When Ti7Cd3C4 [R-3m] is calculated with r²SCAN, the phonon-limited resistivity along the most conductive direction at 300 K is 17.02 uOhm cm, the resistivity anisotropy ρ_max/ρ_min is 14.25, the phonon contribution to the resistivity at 77 K (Ziman formula, r2SCAN meta-GGA) is 3.03 uOhm cm, the phonon-limited temperature coefficient of resistivity α (r2SCAN, 300 K) is 0.412 % per K, the Drude relaxation time at 300 K (r2SCAN) is 17.6 fs and the intraband plasma energy at the r2SCAN level is 3.36 eV.
When Te2Se [C2] is calculated with r2SCAN+rVV10, the formation energy is -0.02 eV/atom.
When ZnGa2GeN4 [I-42m] (temperature: 300) is calculated with Boltzmann equation in r2SCAN, the r2SCAN direction-averaged lattice thermal conductivity κL at 300 K is 88.5 W/mK, the κ_lat along the lowest-conductivity axis (T = 300 K, BTE, r²SCAN) is 86.90 W/mK, the lattice thermal conductivity anisotropy ratio κ_max/κ_min at 300 K (BTE, r2SCAN) is 1.06, the average frequency-normalised phonon linewidth at 300 K (Boltzmann transport, r2SCAN) is 0.39 % and the Wigner coherence term as a fraction of the total lattice thermal conductivity at 300 K (r2SCAN, Boltzmann transport) is 0.20 %.
We ran HSE on ZnBe2S3 [Cmc21] and found that its computed band-gap energy is 4.71 eV.